crystal  case  theory  remark  result
Ge(001)-(2×1):H  reaction SnH4(g) + H* → SnH3* + H2(g) (exchange with a surface group; the two bonds swap partners) at a surface Ge atom, 2.56 nm² supercell  rev-vdW-DF2//r2SCAN+rVV10  not checked against measurements  activation barrier (from the adsorbed state) 1.42 eV; transition-state energy (relative to the separated reactants) 1.21 eV; reverse barrier (from the adsorbed products) 1.92 eV; overall barrier (largest rise from any state to a later one, desorption included) 1.42 eV
a-SiO2 (4.1 OH/nm²)  reaction O-H* + SiMe4 → O-SiMe3* + CH4 (first ligand exchange), cell area 1.45 nm²  HSE06-D3(BJ)//r2SCAN+rVV10  r2SCAN+rVV10 missed its lab check on barriers; one patch of a glass that a learned potential made; the reference surface relaxed to a lower form  activation barrier (from the adsorbed state) 1.71 eV; transition-state energy (relative to the separated reactants) 0.99 eV; reverse barrier (from the adsorbed products) 2.78 eV; overall barrier (largest rise from any state to a later one, desorption included) 1.71 eV
β-Si3N4(0001) with 6.0 NH2 and 6.0 NH per nm²  reaction NH2* + H2O2 → OOH* + NH3 (surface group's replacement), 1.50 nm² cell  RPBE//r2SCAN+rVV10  not checked against measurements; a higher saddle may lie on the way; the saddle covers only part of the step  activation barrier (from the adsorbed state) 1.75 eV; transition-state energy (relative to the separated reactants) 1.52 eV; reverse barrier (from the adsorbed products) 1.89 eV